First-principles data

Q: What does r2SCAN+rVV10 give for the (11-1) facet of copper dithiocyanate (Cu(SCN)₂) (P-1)?
A: The surface energy σ is 0.19 J/m2.

Task: estimate the r2SCAN+rVV10 result for Rb₂HgP (R-3m).
Answer: D_calc 4.52 g/cm3, E_hull (compound itself excluded from the hull) 45 meV/atom, E_coh 1.87 eV atom⁻¹ and DOS at EF 0.09 per eV per atom

Q: What does r2SCAN meta-GGA give for ordered Mg₀.₂₅Zn₀.₇₅S (P-43m)?
A: The magnetic moment per atom is 0.00 μ_B/atom.

Q: What does r2SCAN+U give for Cu₃NiO₅ (P-1)?
A: The largest atomic magnetic moment is 1.62 Bohr magnetons, the saturation magnetisation μ_0M_s is 0.00 T and the lowest energy among non-FM spin configurations, referenced to FM is -32 meV per magnetic atom.

Task: estimate the r2SCAN+U result for FePdF₄ (C2/m).
Answer: E_form -1.91 eV atom⁻¹

Task: estimate the r2SCAN meta-GGA result for Pd3Ge2O5 (Cmmm).
Answer: E_form -0.96 eV atom⁻¹

Task: estimate the r2SCAN+U result for Mg₁₁V₅O₁₆ (P4/mmm).
Answer: D_calc 4.21 g/cm3 and E_hull (compound itself excluded from the hull) 11 meV/atom

Task: estimate the r2SCAN meta-GGA result for SrNb (P-3m1).
Answer: E_form 0.04 eV atom⁻¹

Task: estimate the r2SCAN+U result for Bi₄Fe₂O₉ (Pc).
Answer: magnetic moment per atom 0.00 μ_B/atom

Task: estimate the r2SCAN meta-GGA result for BeAl₂SiN₄ (Pmn2₁).
Answer: E_form -1.49 eV atom⁻¹

Q: What does r2SCAN meta-GGA give for Tl2InTaS5 (P-1)?
A: The computed Eg^dir is 1.25 eV.

Task: estimate the r2SCAN+DMFT at 600 K result for V₂Se₉ (C2/c).
Answer: magnetic-ion contribution to the states at the poorer edge of the DMFT gap (0 if there is no gap or a wide band sets it) 0.00 %